Computed values

Q: What does DFT (PBE) give for Te$_6$O$_{11}$Br$_2$ (Cmcm) (sheared by +4.5% between the [001] and [010] axes)?
A: The average electron effective mass is 0.93 m0.